First-principles data

When the reaction Cu-[C4H11Si]* + HfCl4 → Cu-HfCl3* + [C4H11Si]Cl at a full inhibitor layer of butylsilane (bound by SiH3(nBu) → SiC4H11* + ½ H2; 6.1 per nm²) on pristine Cu(111) (at a gas pressure of 10 Pa, in a 1.48 nm² simulation cell) is calculated with transition-state theory on optB88-vdW//r2SCAN+rVV10 (remark: not checked against measurements; a surface atom is drawn up, over an unknown barrier; from a constrained structure, not a true saddle; with estimated vibrations), the log10 of the surface reaction rate constant relative to the adsorbed state, k in s⁻¹, T = 250 °C is -52.6.
We ran optB88-vdW//r2SCAN+rVV10 on the reaction Ru(dmbd)(CO)3 → Ru(dmbd)(CO)2* + CO (Ru(dmbd)(CO)3 = tricarbonyl(2,3-dimethylbutadiene)ruthenium) on a-InGaZnO4 with an OH site density of 6.9 sites/nm² (slab cell with a surface area of 1.16 nm²) (remark: r2SCAN+rVV10 missed its lab check on barriers; one patch of a glass that a learned potential made; the slab has a lower form) and found that its activation barrier from the adsorbed state is 1.42 eV and its saddle-point energy relative to the isolated reactants is 0.40 eV.
When the reaction [C6H5N]H* + ZnEt2 → [C6H5N]ZnEt* + C2H6 (ZnEt2 = diethylzinc) at a full inhibitor layer of aniline (bound by aniline + OH* → C6H6N* + H2O; 4.5 per nm²), less one molecule per cell, on amorphous Al2O3 with 7.2 OH per nm² (1.11 nm² cell) is calculated with r2SCAN+rVV10 (remark: an unconfirmed saddle; one patch of a glass that a learned potential made; the slab has a lower form), the transition-state Bader charge of the reacting N atom is -1.60 e, the transition-state Bader charge of the reacting H atom is 0.36 e, the transition-state Bader charge of the reacting Zn atom is 0.96 e and the transition-state Bader charge of the reacting C atom is -0.35 e.
When the reaction O-[C3H9Si]* + TiCl4 → O-TiCl3* + [C3H9Si]Cl at a full inhibitor layer of (dimethylamino)trimethylsilane (bound by SiMe3(NMe2) + H* → SiC3H9* + C2H7N; 3.4 per nm²), less one molecule per cell, on a-TiO2 with an OH site density of 4.1 sites/nm² (at a gas pressure of 10 Pa, in a 1.46 nm² simulation cell) is calculated with transition-state theory on optB88-vdW//r2SCAN+rVV10 (remark: not checked against measurements; one patch of a glass that a learned potential made; with estimated vibrations), the log10(r_net / s⁻¹) per site at 150 °C, competing reactions neglected is -4.4, the log10(r_net / s⁻¹) per site at 250 °C, competing reactions neglected is -3.7 and the log10(r_net / s⁻¹) per site at 350 °C, competing reactions neglected is -3.3.
When the reaction HfCp2Me2 → C12H15Hf* + H* (by C-H scission; HfCp2Me2 = bis(cyclopentadienyl)dimethylhafnium) on bare Mo(110) (1.12 nm² cell) is calculated with rev-vdW-DF2//r2SCAN+rVV10 (remark: r2SCAN+rVV10 missed its lab check on barriers; a lower path may exist; other bonds change too; the adsorbed molecule has a nearly broken bond; the saddle may be that of another motion), the activation barrier from the adsorbed state is 0.99 eV.
When the reaction [CH3S]* + Mo(CO)6 → [CH3S]Mo(CO)5* + CO at a full inhibitor layer of methanethiol (bound by MeSH → CH3S* + ½ H2; 6.2 per nm²), less one molecule per cell, on clean TiN(100) (slab cell with a surface area of 1.78 nm²) is calculated with r2SCAN+rVV10, the reacting Mo-S distance at the transition state is 3.21 angstrom and the reacting Mo-C distance at the transition state is 3.13 angstrom.
When tetrakis(dimethylamido)hafnium adsorbed on a full inhibitor layer of FC6H4NH2 (bound by FC6H4NH2 + OH* → C6H5NF* + H2O; 3.3 per nm²) on a-HfO2 with an OH site density of 6.7 sites/nm² (at a gas pressure of 10 Pa, in a 1.19 nm² simulation cell) is calculated with transition-state theory on HSE06-D3(BJ)//r2SCAN+rVV10 (remark: not checked against measurements; one patch of a glass that a learned potential made; with estimated vibrations), the lg θ_eq for molecular adsorption at 250 °C, with no reactions considered is -7.9.
When MoO2Cl2 adsorbed on a full inhibitor layer of (dimethylamino)dimethyl(octyl)silane (bound by SiMe2(nOct)(NMe2) + H* → SiC10H23* + C2H7N; 2.8 per nm²), less one molecule per cell, on amorphous SiO2 with 4.1 OH per nm² (1.45 nm² cell) is calculated with optB88-vdW//r2SCAN+rVV10 (remark: not checked against measurements; one patch of a glass that a learned potential made; the reference layer relaxed to a lower form; the slab has a lower form), the molecular adsorption energy, E(surface + molecule) − E(surface) − E(molecule) is -0.73 eV.